{"compound": "clean GaAs(110)", "system": "reaction Al(CH3)3(g) → Al(CH3)2* + CH3* (dissociative adsorption; Al(CH3)2 goes to the As atom and CH3 to the Ga atom) at two bonded surface atoms (bare Ga and bare As), 1.35 nm² cell", "method": "r2SCAN+rVV10", "d(Al–As) at the TS (bond formed) [Å]": 2.43, "d(C–Ga) at the TS (bond formed) [Å]": 2.02, "d(Al–C) at the TS (bond cleaved) [Å]": 2.65, "lower limit of the transition-state imaginary frequency [cm^-1]": 50}